First-principles data

Calculations on the aqueous conversion of [LaCl(H2O)7]²⁺ (square antiprismatic, singlet) to [LaCl(H2O)8]²⁺ (tricapped trigonal prismatic, singlet) (balanced by liquid water) with PBE0-D3(BJ)/SMD//B3LYP-D4 with no outer waters (remark: not checked against measurements) yield a ΔG°(25 °C) of 3.8 kJ/mol.